Relaxed structures from a DFT study of F on O's site next to a vacancy of Ga in Ga2O3 (C2/m)

They can include metastable forms and reference structures, such as a clean host or a free molecule. Learned potentials proposed many of the starting structures, and made any amorphous part.

A periodic cell (1 F, 67 Ga and 101 O atoms, charge -2), relaxed in HSE06:
169
Lattice="-3.3507 -4.5598 -11.2842 -1.3888 -12.1593 5.641 -10.8679 6.0797 -5.6454" pbc="T T T"
Ga -13.515 1.53 -15.259
O -13.099 -4.578 -13.518
O -13.102 -1.49 -13.505
O -13.1 1.544 -13.478
Ga -10.18 -0.116 -12.95
O -9.089 -1.536 -12.717
Ga -13.291 -3.039 -12.367
Ga -13.403 -6.076 -12.33
Ga -13.415 0.011 -12.316
O -11.516 -6.094 -11.661
O -11.523 0.01 -11.662
O -5.366 -4.568 -11.619
O -11.614 -3.038 -11.519
O -13.569 -7.619 -10.92
O -7.421 -6.099 -10.901
O -13.608 -4.629 -10.943
O -7.391 -3.026 -10.818
Ga -11.665 -7.601 -10.251
Ga -11.692 -4.512 -10.275
Ga -11.694 -1.577 -10.271
Ga -11.676 1.5 -10.255
Ga -11.661 -10.671 -10.243
Ga -5.545 -6.078 -10.221
Ga -5.556 -3.026 -10.163
O -9.751 -7.65 -9.912
O -3.64 -6.065 -9.919
O -9.766 -4.593 -9.918
O -9.766 -1.514 -9.923
O -9.751 1.52 -9.935
Ga -8.794 -9.201 -9.631
Ga -8.79 -6.111 -9.625
Ga -8.818 -3.054 -9.649
Ga -8.783 -0.008 -9.637
O -12.066 -12.169 -9.081
O -11.993 -9.142 -9.091
O -5.874 -7.601 -9.076
O -11.981 -6.087 -9.1
O -11.998 -0.013 -9.097
O -11.991 3.02 -9.085
O -5.875 -4.561 -9.049
O -12.032 -3.044 -9.014
O -5.851 -1.455 -9.048
O -8.263 -12.175 -7.86
O -8.333 -9.142 -7.854
O -8.355 -3.05 -7.857
O -8.31 -0.008 -7.868
O -8.333 -6.092 -7.844
Ga -5.395 -10.621 -7.311
Ga -11.562 -9.17 -7.309
Ga -5.392 -7.588 -7.306
Ga -11.556 -6.098 -7.321
Ga -5.432 -4.504 -7.274
Ga -11.548 -3.054 -7.273
Ga -5.423 -1.367 -7.264
Ga -11.553 -0.002 -7.322
Ga -11.548 3.017 -7.308
O -4.459 -12.17 -7.012
O -10.584 -10.7 -7.028
O -4.409 -9.106 -7
O -10.577 -7.633 -7.019
O -4.461 -6.04 -7.007
O -10.567 -4.584 -6.99
O -4.474 -2.962 -7.012
O -10.57 -1.521 -7.001
O -10.541 1.508 -7.035
O -10.578 4.554 -7.029
Ga -8.67 -10.669 -6.724
Ga -8.67 -7.61 -6.704
Ga -8.661 -4.558 -6.687
Ga -2.565 -3.011 -6.665
Ga -8.667 -1.527 -6.709
Ga -8.574 1.518 -6.733
Ga -8.62 -13.676 -6.649
O -6.747 -13.68 -5.988
O -6.751 -10.626 -6.011
O -12.906 -9.128 -6.015
O -6.769 -7.589 -6.027
O -12.887 -6.101 -6.015
O -6.785 -4.538 -5.992
O -6.805 -1.504 -6.008
O -6.755 1.523 -5.923
O -8.791 -12.133 -5.264
O -8.813 -9.122 -5.286
O -2.747 -7.517 -5.274
O -8.827 -6.086 -5.263
O -2.718 -4.527 -5.271
O -8.841 -3.043 -5.27
O -2.692 -1.519 -5.257
O -8.876 0.001 -5.303
O -8.875 3.046 -5.308
Ga -6.913 -9.066 -4.672
Ga -6.905 -12.18 -4.644
Ga -13.082 -7.609 -4.603
Ga -6.955 -6.056 -4.563
Ga -6.94 -3 -4.581
Ga -7.058 0.021 -4.586
Ga -7.052 3.025 -4.592
O -5.03 -15.189 -4.263
O -5.043 -9.094 -4.256
O -11.162 -7.6 -4.283
O -5.051 -6.02 -4.266
O -11.212 -4.555 -4.273
O -5.027 -2.933 -4.256
O -11.183 -1.529 -4.274
O -5.107 0.152 -4.255
O -11.172 1.526 -4.289
O -5.043 -12.147 -4.248
Ga -4.04 -13.668 -3.982
Ga -4.048 -10.619 -4.002
Ga -10.17 -9.113 -4
Ga -4.061 -7.548 -3.988
Ga -10.21 -6.06 -3.996
Ga -4.066 -4.479 -3.983
Ga -10.199 -3.052 -3.985
Ga -4.048 -1.348 -3.977
Ga -10.206 -0.005 -3.999
Ga -10.192 3.043 -3.989
F -7.27 -10.615 -3.53
O -7.25 -7.622 -3.435
O -7.277 -4.532 -3.426
O -7.326 -1.502 -3.428
O -7.265 1.525 -3.399
Ga -5.574 1.513 -2.607
O -3.468 -10.632 -2.287
O -3.568 -13.678 -2.216
O -9.706 -9.111 -2.23
O -3.595 -7.576 -2.218
O -9.732 -6.073 -2.222
O -3.622 -4.553 -2.206
O -9.745 -3.049 -2.207
O -3.53 -1.513 -2.219
O -3.716 1.514 -2.125
Ga -6.806 -4.553 -1.652
Ga -6.82 -1.419 -1.66
Ga -6.805 -7.715 -1.645
O -5.866 -6.113 -1.38
O -11.975 -4.57 -1.37
O -5.85 -3.001 -1.377
O -5.736 0.01 -1.427
O -5.774 -12.086 -1.253
O -5.779 -9.164 -1.255
Ga -3.867 -12.127 -1.102
Ga -3.87 -9.134 -1.11
Ga -10.055 -7.595 -1.068
Ga -3.937 -3.021 -1.075
Ga -3.957 -6.087 -1.037
Ga -10.055 -4.563 -1.043
Ga -3.876 -0.017 -0.999
O -8.186 -7.607 -0.378
O -2.04 -6.071 -0.382
O -8.159 -4.57 -0.364
O -2.036 -3.05 -0.372
O -2.03 -9.102 -0.349
Ga -6.151 -10.629 -0.068
O -4.119 -10.635 0.207
O -4.082 -7.589 0.382
O -10.221 -6.078 0.358
O -4.101 -4.573 0.359
Ga -2.225 -7.6 1.045
Ga -2.212 -4.559 1.024
Ga -2.33 -10.64 1.054
O -6.493 -9.268 1.385
O -6.402 -6.186 1.384
Ga -5.43 -7.772 1.664
O -2.547 -12.168 2.205
O -2.565 -9.12 2.209
O -2.516 -6.065 2.204
Ga -2.094 -12.169 3.979
Ga -2.082 -9.128 3.967

A periodic cell (1 F, 67 Ga and 101 O atoms, charge +1, net moment 3 μB), relaxed in HSE06:
169
Lattice="-3.3507 -4.5598 -11.2842 -1.3888 -12.1593 5.641 -10.8679 6.0797 -5.6454" pbc="T T T"
Ga -13.525 -1.531 -15.258
Ga -13.533 1.514 -15.251
O -13.057 -4.567 -13.493
O -13.057 -1.52 -13.488
O -13.061 1.519 -13.488
Ga -10.171 -3.025 -12.962
Ga -10.17 0.026 -12.946
O -9.192 -1.504 -12.665
O -9.198 -4.551 -12.638
Ga -13.411 -6.077 -12.35
Ga -13.401 -3.038 -12.342
Ga -13.384 0.002 -12.32
O -11.51 -6.092 -11.653
O -11.514 -3.036 -11.658
O -5.394 -4.56 -11.63
O -11.508 0.006 -11.643
O -13.557 -7.593 -10.911
O -7.443 -6.081 -10.935
O -13.55 -4.578 -10.915
O -7.447 -3.044 -10.921
O -13.559 -1.528 -10.912
Ga -11.659 -7.63 -10.309
Ga -11.667 -4.521 -10.31
Ga -11.681 -10.641 -10.223
Ga -5.558 -6.085 -10.229
Ga -5.56 -3.04 -10.227
Ga -11.682 -1.511 -10.223
Ga -11.665 1.529 -10.239
O -9.796 -7.601 -9.885
O -3.635 -6.088 -9.934
O -9.801 -4.561 -9.881
O -9.774 -1.512 -9.922
O -9.747 1.562 -9.914
Ga -8.797 -6.078 -9.662
Ga -8.782 -9.12 -9.635
Ga -8.794 -3.034 -9.637
Ga -8.792 0.018 -9.633
F -11.993 -6.081 -9.155
O -12.022 -12.155 -9.084
O -11.997 -9.076 -9.082
O -5.876 -7.608 -9.075
O -5.879 -4.564 -9.071
O -11.998 -3.076 -9.077
O -5.886 -1.519 -9.08
O -12.002 0.008 -9.076
O -12.005 3.051 -9.072
O -8.334 -9.11 -7.858
O -8.307 -6.084 -7.915
O -8.342 -3.056 -7.861
O -8.344 -0.016 -7.856
O -8.34 -12.147 -7.85
Ga -5.437 -13.682 -7.297
Ga -5.436 -10.648 -7.304
Ga -11.628 -9.071 -7.295
Ga -5.396 -7.603 -7.305
Ga -5.399 -4.566 -7.303
Ga -11.628 -3.087 -7.293
Ga -5.42 -1.505 -7.304
Ga -11.553 -0.023 -7.299
Ga -11.553 3.03 -7.296
O -10.551 4.564 -7.06
O -4.446 -12.168 -7.009
O -10.6 -10.591 -7.029
O -4.434 -9.135 -7.009
O -4.417 -6.084 -7.017
O -4.44 -3.034 -7.02
O -10.599 -1.568 -7.021
O -10.574 1.508 -7.009
O -10.57 -7.615 -6.781
O -10.572 -4.547 -6.781
Ga -8.67 -13.671 -6.693
Ga -8.681 -10.631 -6.685
Ga -8.547 -7.594 -6.715
Ga -8.551 -4.574 -6.719
Ga -2.549 -3.046 -6.684
Ga -8.68 -1.535 -6.693
Ga -8.664 1.504 -6.711
O -6.78 -13.688 -6.01
O -6.773 -10.65 -6.01
O -12.951 -9.13 -6.006
O -6.734 -7.602 -6.004
O -6.739 -4.566 -6.006
O -6.773 -1.515 -6.019
O -6.785 1.525 -6.02
O -12.856 -6.08 -5.846
Ga -10.865 -6.081 -5.642
O -8.874 -6.083 -5.446
O -8.834 -12.158 -5.287
O -8.779 -9.135 -5.283
O -2.704 -4.568 -5.265
O -8.782 -3.031 -5.284
O -2.739 -1.517 -5.28
O -8.837 -0.009 -5.29
O -8.83 3.04 -5.278
Ga -6.941 -12.159 -4.599
Ga -6.921 -9.135 -4.589
Ga -13.183 -7.591 -4.574
Ga -7.02 -6.085 -4.579
Ga -6.928 -3.036 -4.601
Ga -6.961 -0.004 -4.612
Ga -6.946 3.036 -4.592
O -11.161 -7.616 -4.506
O -11.163 -4.546 -4.505
O -5.025 -15.199 -4.289
O -5.022 -12.16 -4.274
O -5.021 -9.126 -4.266
O -5.064 -6.082 -4.268
O -5.038 -3.048 -4.263
O -11.135 -1.568 -4.265
O -5.061 0.002 -4.267
O -11.152 1.505 -4.267
Ga -4.048 -13.68 -3.966
Ga -4.034 -10.642 -3.975
Ga -10.106 -9.079 -3.998
Ga -4.058 -7.587 -3.987
Ga -4.056 -4.577 -3.981
Ga -10.105 -3.086 -3.995
Ga -4.077 -1.515 -3.981
Ga -10.175 -0.027 -3.986
O -7.276 -10.649 -3.432
O -7.299 -7.606 -3.44
O -7.304 -4.561 -3.441
O -7.286 -1.521 -3.44
O -7.291 1.52 -3.446
O -3.56 -13.683 -2.203
O -3.561 -10.636 -2.204
O -9.739 -9.105 -2.215
O -3.586 -7.594 -2.214
O -9.753 -6.085 -2.198
O -3.591 -4.56 -2.205
O -9.735 -3.065 -2.209
O -3.599 -1.514 -2.212
O -3.604 1.526 -2.211
Ga -6.808 -10.656 -1.659
Ga -6.817 -7.602 -1.671
Ga -6.801 -4.561 -1.682
Ga -6.815 -1.515 -1.677
O -5.8 -12.16 -1.377
O -5.84 -9.12 -1.379
O -5.833 -6.082 -1.373
O -11.945 -4.57 -1.419
O -5.84 -3.037 -1.357
Ga -3.845 -12.158 -1.069
Ga -3.941 -9.108 -1.056
Ga -3.916 -3.039 -1.055
Ga -3.927 0.005 -1.052
Ga -10.065 -7.64 -0.996
Ga -3.918 -6.082 -1.046
Ga -10.075 -4.535 -0.998
O -2.086 -9.107 -0.362
O -8.18 -7.572 -0.388
O -2.03 -6.083 -0.359
O -8.17 -4.581 -0.394
O -2.031 -3.035 -0.364
O -4.132 -10.64 0.359
O -4.093 -7.592 0.365
O -10.22 -6.066 0.387
O -4.085 -4.553 0.365
Ga -2.186 -7.61 1.04
Ga -2.195 -4.569 1.048
Ga -2.319 -10.649 1.068
O -6.433 -9.106 1.36
O -6.425 -6.073 1.363
Ga -5.47 -10.638 1.659
Ga -5.433 -7.593 1.657
O -2.534 -9.131 2.211
O -2.526 -6.093 2.203
O -2.566 -12.159 2.266
Ga -2.092 -12.165 4.017

A periodic cell (1 F, 67 Ga and 101 O atoms, net moment 2 μB), relaxed in HSE06:
169
Lattice="-3.3507 -4.5598 -11.2842 -1.3888 -12.1593 5.641 -10.8679 6.0797 -5.6454" pbc="T T T"
Ga -13.518 1.52 -15.268
O -13.058 -4.567 -13.493
O -13.061 -1.522 -13.497
O -13.063 1.521 -13.495
Ga -10.165 -3.021 -12.965
Ga -10.175 0.031 -12.952
O -9.194 -1.497 -12.659
O -9.201 -4.546 -12.618
Ga -13.418 -6.086 -12.344
Ga -13.404 -3.039 -12.346
Ga -13.391 0.003 -12.335
O -11.504 -6.084 -11.652
O -11.509 -3.04 -11.663
O -11.512 -0.002 -11.65
O -5.4 -4.564 -11.629
O -13.559 -7.591 -10.932
O -7.458 -6.083 -10.902
O -13.556 -4.573 -10.927
O -7.449 -3.044 -10.912
O -13.557 -1.535 -10.922
Ga -11.673 -7.633 -10.316
Ga -11.668 -4.526 -10.312
Ga -11.689 -10.642 -10.242
Ga -5.557 -6.083 -10.234
Ga -5.558 -3.042 -10.23
Ga -11.679 -1.51 -10.236
Ga -11.676 1.536 -10.243
O -3.639 -6.079 -9.913
O -9.771 -1.532 -9.916
O -9.761 1.509 -9.927
O -9.805 -7.597 -9.835
O -9.803 -4.571 -9.832
Ga -8.781 -9.119 -9.621
Ga -8.789 -6.085 -9.596
Ga -8.784 -3.047 -9.616
Ga -8.783 -0.011 -9.628
F -12.027 -6.081 -9.18
O -12.037 -12.148 -9.085
O -12.017 -9.088 -9.099
O -5.883 -7.607 -9.08
O -5.895 -4.566 -9.074
O -12.009 -3.069 -9.094
O -5.882 -1.519 -9.078
O -12.014 0.002 -9.081
O -11.983 3.062 -9.098
O -8.334 -12.146 -7.853
O -8.337 -0.014 -7.852
O -8.316 -9.108 -7.849
O -8.293 -6.083 -7.837
O -8.319 -3.057 -7.846
Ga -5.441 -10.649 -7.31
Ga -11.617 -9.067 -7.318
Ga -5.41 -7.609 -7.311
Ga -5.417 -4.568 -7.308
Ga -11.615 -3.087 -7.312
Ga -5.408 -1.509 -7.3
Ga -11.556 -0.021 -7.304
Ga -11.564 3.034 -7.319
O -4.453 -12.169 -7.025
O -10.593 -10.595 -7.038
O -4.439 -9.136 -7.02
O -10.535 -7.584 -6.955
O -4.432 -6.088 -7.014
O -10.538 -4.575 -6.95
O -4.45 -3.047 -7.02
O -10.591 -1.56 -7.031
O -10.578 1.51 -7.018
O -10.57 4.548 -7.007
Ga -8.67 -13.669 -6.692
Ga -8.678 -10.629 -6.691
Ga -8.588 -7.596 -6.666
Ga -8.592 -4.571 -6.666
Ga -2.548 -3.033 -6.678
Ga -8.673 -1.532 -6.692
Ga -8.664 1.514 -6.701
O -6.784 -13.685 -6.015
O -6.777 -10.646 -6.01
O -12.918 -9.132 -6.02
O -6.739 -7.609 -6.001
O -6.743 -4.562 -5.996
O -6.767 -1.515 -6.012
O -6.775 1.517 -6.018
O -13.011 -6.079 -5.885
O -8.832 -12.159 -5.285
O -8.801 -9.13 -5.278
O -8.777 -6.083 -5.283
O -2.697 -4.577 -5.275
O -8.8 -3.034 -5.278
O -2.745 -1.592 -5.273
O -8.829 -0.006 -5.288
O -8.825 3.038 -5.29
Ga -6.936 -12.164 -4.603
Ga -6.925 -9.135 -4.586
Ga -13.092 -7.542 -4.644
Ga -6.913 -6.083 -4.576
Ga -6.926 -3.031 -4.594
Ga -6.938 0.002 -4.613
Ga -6.952 3.045 -4.603
O -11.117 -7.618 -4.429
O -11.117 -4.546 -4.426
O -5.032 -15.206 -4.286
O -5.022 -12.163 -4.291
O -5.019 -9.121 -4.283
O -5.013 -6.083 -4.263
O -11.15 -1.515 -4.282
O -5.039 0.005 -4.252
O -11.152 1.521 -4.273
O -5.037 -3.048 -4.245
Ga -10.182 -6.083 -4.057
Ga -4.046 -13.688 -3.991
Ga -4.04 -10.643 -3.985
Ga -10.165 -9.131 -4
Ga -4.03 -7.606 -3.975
Ga -4.03 -4.558 -3.977
Ga -10.163 -3.033 -4
Ga -4.049 -1.519 -3.977
Ga -10.165 0.002 -3.985
Ga -10.166 3.043 -3.99
O -7.266 -10.652 -3.433
O -7.271 -7.605 -3.44
O -7.274 -4.558 -3.438
O -7.277 -1.513 -3.437
O -7.288 1.522 -3.447
O -9.759 -6.085 -2.261
O -3.587 -13.701 -2.226
O -3.589 -10.621 -2.221
O -9.725 -9.121 -2.224
O -3.583 -7.603 -2.202
O -3.589 -4.556 -2.198
O -9.722 -3.047 -2.222
O -3.616 -1.516 -2.192
O -3.614 1.529 -2.199
Ga -6.794 -10.657 -1.656
Ga -6.827 -7.599 -1.664
Ga -6.808 -4.561 -1.673
Ga -6.81 -1.512 -1.672
O -5.792 -12.163 -1.368
O -5.847 -9.113 -1.377
O -5.834 -6.082 -1.373
O -11.962 -4.559 -1.372
O -5.847 -3.037 -1.333
Ga -3.824 -12.162 -1.079
Ga -10.055 -7.599 -1.072
Ga -10.062 -4.574 -1.08
Ga -3.942 -9.127 -1.034
Ga -3.919 -6.085 -1.046
Ga -3.926 -3.038 -1.038
Ga -3.929 0.006 -1.043
O -2.053 -9.106 -0.372
O -8.179 -7.587 -0.379
O -2.035 -6.075 -0.364
O -8.169 -4.566 -0.39
O -2.038 -3.036 -0.367
O -10.216 -6.069 0.347
O -4.138 -10.564 0.369
O -4.094 -7.58 0.366
O -4.094 -4.551 0.369
Ga -2.227 -10.699 1.002
Ga -2.199 -7.618 1.041
Ga -2.196 -4.568 1.042
O -6.445 -9.1 1.379
O -6.428 -6.069 1.365
Ga -5.448 -10.623 1.66
Ga -5.438 -7.591 1.655
O -2.508 -9.146 2.185
O -2.537 -6.088 2.199
O -2.544 -12.162 2.269
Ga -2.082 -12.167 4.015
Ga -2.094 -9.13 3.963

The perfect supercell (68 Ga and 102 O atoms), relaxed in DD-r2SCAN:
170
Lattice="-3.3507 -4.5598 -11.2842 -1.3888 -12.1593 5.641 -10.8679 6.0797 -5.6454" pbc="T T T"
Ga -13.525 1.52 -15.269
O -13.09 -4.56 -13.491
O -13.09 -1.52 -13.491
O -13.09 1.52 -13.491
Ga -10.172 -3.04 -12.947
Ga -10.172 0 -12.947
O -9.191 -4.56 -12.654
O -9.191 -1.52 -12.654
Ga -13.408 -6.08 -12.332
Ga -13.408 -3.04 -12.332
Ga -13.408 0 -12.332
O -11.521 -6.08 -11.658
O -5.392 -4.56 -11.656
O -11.521 -3.04 -11.658
O -11.521 0 -11.658
O -13.566 -7.6 -10.917
O -7.438 -6.08 -10.914
O -13.566 -4.56 -10.917
O -7.438 -3.04 -10.914
O -13.566 -1.52 -10.917
Ga -11.678 -10.639 -10.243
Ga -11.678 -7.6 -10.243
Ga -5.55 -6.08 -10.241
Ga -11.678 -4.56 -10.243
Ga -5.55 -3.04 -10.241
Ga -11.678 -1.52 -10.243
Ga -11.678 1.52 -10.243
O -9.767 -7.6 -9.919
O -3.639 -6.08 -9.917
O -9.767 -4.56 -9.919
O -9.767 -1.52 -9.919
O -9.767 1.52 -9.919
Ga -8.786 -9.12 -9.626
Ga -8.786 -6.08 -9.626
Ga -8.786 -3.04 -9.626
Ga -8.786 0 -9.626
O -11.997 -12.159 -9.084
O -11.997 -9.119 -9.084
O -5.868 -7.6 -9.081
O -11.997 -6.08 -9.084
O -5.868 -4.56 -9.081
O -11.997 -3.04 -9.084
O -5.868 -1.52 -9.081
O -11.997 0 -9.084
O -11.997 3.04 -9.084
O -8.35 -12.159 -7.848
O -8.35 -9.12 -7.848
O -8.35 -6.08 -7.848
O -8.35 -3.04 -7.848
O -8.35 0 -7.848
Ga -5.433 -13.679 -7.303
Ga -5.433 -10.639 -7.303
Ga -11.561 -9.119 -7.306
Ga -5.433 -7.6 -7.303
Ga -11.561 -6.08 -7.306
Ga -5.433 -4.56 -7.303
Ga -11.561 -3.04 -7.306
Ga -5.433 -1.52 -7.303
Ga -11.561 0 -7.306
Ga -11.561 3.04 -7.306
O -4.452 -12.159 -7.01
O -10.58 -10.639 -7.013
O -4.452 -9.119 -7.01
O -10.58 -7.6 -7.013
O -4.452 -6.08 -7.01
O -10.58 -4.56 -7.013
O -4.452 -3.04 -7.01
O -10.58 -1.52 -7.013
O -10.58 1.52 -7.013
O -10.58 4.56 -7.013
Ga -8.669 -13.679 -6.689
Ga -8.669 -10.639 -6.689
Ga -8.669 -7.6 -6.689
Ga -8.669 -4.56 -6.689
Ga -2.54 -3.04 -6.686
Ga -8.669 -1.52 -6.689
Ga -8.669 1.52 -6.689
O -6.781 -13.679 -6.015
O -6.781 -10.639 -6.015
O -12.909 -9.12 -6.017
O -6.781 -7.6 -6.015
O -12.909 -6.08 -6.017
O -6.781 -4.56 -6.015
O -6.781 -1.52 -6.015
O -6.781 1.52 -6.015
O -8.826 -12.159 -5.273
O -8.826 -9.119 -5.273
O -8.826 -6.08 -5.273
O -2.698 -4.56 -5.271
O -8.826 -3.04 -5.273
O -2.698 -1.52 -5.271
O -8.826 0 -5.273
O -8.826 3.04 -5.273
Ga -6.939 -12.159 -4.6
Ga -6.939 -9.119 -4.6
Ga -13.067 -7.6 -4.602
Ga -6.939 -6.08 -4.6
Ga -6.939 -3.04 -4.6
Ga -6.939 0 -4.6
Ga -6.939 3.04 -4.6
O -5.027 -15.199 -4.276
O -5.027 -12.159 -4.276
O -5.027 -9.12 -4.276
O -11.156 -7.6 -4.278
O -5.027 -6.08 -4.276
O -11.156 -4.56 -4.278
O -5.027 -3.04 -4.276
O -11.156 -1.52 -4.278
O -5.027 0 -4.276
O -11.156 1.52 -4.278
Ga -4.046 -13.679 -3.983
Ga -4.046 -10.639 -3.983
Ga -10.175 -9.12 -3.985
Ga -4.046 -7.6 -3.983
Ga -10.175 -6.08 -3.985
Ga -4.046 -4.56 -3.983
Ga -10.175 -3.04 -3.985
Ga -4.046 -1.52 -3.983
Ga -10.175 0 -3.985
Ga -10.175 3.04 -3.985
O -7.257 -10.639 -3.44
O -7.257 -7.6 -3.44
O -7.257 -4.56 -3.44
O -7.257 -1.52 -3.44
O -7.257 1.52 -3.44
O -3.611 -13.679 -2.205
O -3.611 -10.639 -2.205
O -9.739 -9.12 -2.207
O -3.611 -7.6 -2.205
O -9.739 -6.08 -2.207
O -3.611 -4.56 -2.205
O -9.739 -3.04 -2.207
O -3.611 -1.52 -2.205
O -3.611 1.52 -2.205
Ga -6.821 -10.639 -1.662
Ga -6.821 -7.6 -1.662
Ga -6.821 -4.56 -1.662
Ga -6.821 -1.52 -1.662
O -5.841 -12.159 -1.369
O -5.841 -9.119 -1.369
O -5.841 -6.08 -1.369
O -11.969 -4.56 -1.372
O -5.841 -3.04 -1.369
Ga -3.929 -12.159 -1.045
Ga -3.929 -9.12 -1.045
Ga -10.057 -7.6 -1.048
Ga -3.929 -6.08 -1.045
Ga -10.057 -4.56 -1.048
Ga -3.929 -3.04 -1.045
Ga -3.929 0 -1.045
O -2.042 -9.12 -0.372
O -8.17 -7.6 -0.374
O -2.042 -6.08 -0.372
O -8.17 -4.56 -0.374
O -2.042 -3.04 -0.372
O -4.087 -10.639 0.37
O -4.087 -7.6 0.37
O -10.215 -6.08 0.368
O -4.087 -4.56 0.37
Ga -2.199 -10.639 1.043
Ga -2.199 -7.6 1.043
Ga -2.199 -4.56 1.043
O -6.416 -9.12 1.365
O -6.416 -6.08 1.365
Ga -5.435 -10.639 1.658
Ga -5.435 -7.6 1.658
O -2.518 -12.159 2.203
O -2.518 -9.119 2.203
O -2.518 -6.08 2.203
Ga -2.082 -12.159 3.981

A periodic cell (1 F, 67 Ga and 101 O atoms, charge -1, net moment 1 μB), relaxed in HSE06:
169
Lattice="-3.3507 -4.5598 -11.2842 -1.3888 -12.1593 5.641 -10.8679 6.0797 -5.6454" pbc="T T T"
Ga -13.507 1.533 -15.263
O -13.105 -4.56 -13.512
O -13.106 -1.504 -13.499
O -13.088 1.544 -13.48
Ga -10.169 -0.123 -12.951
O -9.106 -4.527 -12.702
O -9.107 -1.564 -12.705
Ga -13.428 -3.036 -12.398
Ga -13.391 -6.081 -12.347
Ga -13.405 0.019 -12.33
O -11.51 -6.075 -11.651
O -5.365 -4.561 -11.615
O -11.519 -0.011 -11.649
O -11.614 -3.038 -11.539
O -13.558 -7.599 -10.926
O -7.421 -6.091 -10.905
O -13.554 -4.55 -10.945
O -13.568 -1.512 -10.921
O -7.392 -3.022 -10.813
Ga -11.66 -7.642 -10.251
Ga -11.676 1.539 -10.251
Ga -11.658 -10.687 -10.243
Ga -5.541 -6.069 -10.228
Ga -11.67 -4.628 -10.208
Ga -5.548 -3.024 -10.163
Ga -11.676 -1.466 -10.208
O -9.752 -7.654 -9.908
O -3.637 -6.063 -9.911
O -9.763 -4.602 -9.927
O -9.767 -1.507 -9.933
O -9.757 1.523 -9.928
Ga -8.791 -9.208 -9.63
Ga -8.776 -6.123 -9.623
Ga -8.815 -3.054 -9.646
Ga -8.773 0.002 -9.636
O -12.07 -12.178 -9.075
O -11.996 -9.161 -9.09
O -5.889 -7.591 -9.084
O -11.995 -6.133 -9.074
O -11.983 -3.046 -9.1
O -5.834 -1.451 -9.051
O -12.015 0.03 -9.07
O -11.998 3.037 -9.077
O -5.869 -4.558 -9.046
O -8.276 -12.183 -7.857
O -8.331 -9.147 -7.852
O -8.36 -3.051 -7.859
O -8.312 -0.008 -7.867
O -8.334 -6.096 -7.843
Ga -5.433 -10.636 -7.322
Ga -11.566 -9.181 -7.308
Ga -5.431 -7.568 -7.317
Ga -11.552 -6.114 -7.292
Ga -5.422 -4.504 -7.273
Ga -11.552 -3.054 -7.307
Ga -5.416 -1.367 -7.263
Ga -11.547 0.016 -7.293
Ga -11.544 3.03 -7.301
O -4.448 -12.155 -7.01
O -10.588 -10.708 -7.02
O -4.468 -9.104 -7.009
O -10.578 -7.647 -7.013
O -4.453 -6.05 -7.001
O -10.574 -4.582 -7.027
O -4.466 -2.962 -7.011
O -10.577 -1.521 -7.037
O -10.537 1.522 -7.024
O -10.575 4.564 -7.024
Ga -8.676 -10.673 -6.721
Ga -8.674 -7.615 -6.7
Ga -8.661 -4.56 -6.687
Ga -2.562 -3.005 -6.668
Ga -8.666 -1.528 -6.709
Ga -8.569 1.521 -6.735
Ga -8.624 -13.68 -6.642
O -6.741 -13.676 -5.991
O -6.761 -10.633 -6.008
O -12.908 -9.132 -6.012
O -6.779 -7.585 -6.023
O -12.888 -6.101 -6.005
O -6.78 -4.542 -5.995
O -6.801 -1.504 -6.009
O -6.754 1.521 -5.918
O -8.791 -12.138 -5.263
O -8.814 -9.125 -5.282
O -8.832 -6.08 -5.269
O -2.711 -4.544 -5.273
O -8.841 -3.044 -5.28
O -2.69 -1.519 -5.257
O -8.878 -0.003 -5.306
O -8.873 3.044 -5.306
Ga -6.918 -9.068 -4.667
Ga -6.895 -12.18 -4.646
Ga -13.086 -7.594 -4.592
Ga -6.951 -6.058 -4.567
Ga -6.935 -3.003 -4.586
Ga -7.059 0.017 -4.586
Ga -7.054 3.019 -4.589
O -5.019 -15.185 -4.265
O -5.017 -12.134 -4.266
O -5.037 -9.094 -4.273
O -11.165 -7.596 -4.281
O -5.033 -6.031 -4.282
O -11.209 -4.553 -4.285
O -5.022 -2.935 -4.259
O -11.178 -1.524 -4.282
O -5.104 0.154 -4.255
O -11.179 1.528 -4.274
Ga -4.031 -13.665 -3.984
Ga -4.036 -10.607 -4.002
Ga -10.172 -9.108 -3.998
Ga -4.054 -7.557 -3.992
Ga -10.208 -6.058 -3.995
Ga -4.063 -4.481 -3.984
Ga -10.199 -3.051 -3.995
Ga -4.045 -1.35 -3.979
Ga -10.205 -0.001 -4.003
Ga -10.192 3.045 -3.995
F -7.259 -10.618 -3.528
O -7.245 -7.621 -3.438
O -7.265 -4.535 -3.432
O -7.326 -1.505 -3.428
O -7.265 1.52 -3.389
Ga -5.544 1.51 -2.644
O -3.438 -10.624 -2.297
O -3.56 -13.674 -2.217
O -9.702 -9.108 -2.23
O -3.571 -7.577 -2.228
O -9.723 -6.07 -2.224
O -3.623 -4.551 -2.207
O -9.735 -3.044 -2.216
O -3.545 -1.505 -2.215
O -3.706 1.514 -2.122
Ga -6.8 -4.555 -1.657
Ga -6.806 -1.42 -1.664
Ga -6.806 -7.715 -1.646
O -5.862 -6.117 -1.386
O -11.966 -4.562 -1.372
O -5.851 -3.001 -1.372
O -5.766 -12.083 -1.259
O -5.774 -9.164 -1.264
Ga -3.862 -12.123 -1.106
Ga -3.868 -9.129 -1.108
Ga -10.052 -7.592 -1.07
Ga -10.049 -4.564 -1.051
Ga -3.935 -3.02 -1.077
Ga -3.956 -6.086 -1.042
Ga -3.882 -0.012 -0.994
O -2.02 -9.096 -0.373
O -8.183 -7.611 -0.375
O -2.041 -6.065 -0.375
O -8.155 -4.568 -0.367
O -2.036 -3.045 -0.371
Ga -6.151 -10.628 -0.08
O -4.112 -10.63 0.199
O -4.08 -7.595 0.372
O -10.214 -6.076 0.354
O -4.103 -4.571 0.356
Ga -2.22 -7.598 1.033
Ga -2.219 -4.553 1.024
Ga -2.328 -10.636 1.056
O -6.49 -9.274 1.387
O -6.401 -6.192 1.384
Ga -5.424 -7.776 1.66
O -2.551 -12.156 2.212
O -2.554 -9.111 2.203
O -2.531 -6.068 2.195
Ga -2.092 -12.159 3.984
Ga -2.074 -9.121 3.966
